First-principles data

monoclinic BiMnCrS4 (P2/m) / r2SCAN+rVV10 (remark: the magnetic order is undecided) / magnetic moment per atom: 1.1 μB per atom
BeICl (Immm) / rev-vdW-DF2 / magnetic moment per atom: 0.0 μB per atom
monoclinic Si2ON2 (disilicon dinitride oxide) (Cc) / r2SCAN / magnetic moment per atom: 0.0 μB per atom
orthorhombic Rb2NbO2N (Cmce) / r2SCAN+rVV10 / magnetic moment per atom: 0.0 μB per atom
NaInSeS (R3m) / HSE06 / magnetic moment per atom: 0.0 μB per atom
LiCaMg (Imma) / PBEsol / magnetic moment per atom: 0.0 μB per atom
monoclinic Na2TeO3 (disodium tellurite) (Cm) / r2SCAN / magnetic moment per atom: 0.0 μB per atom
monoclinic CsLa(SeO4)2 (P2_1/c) / r2SCAN / magnetic moment per atom: 0.0 μB per atom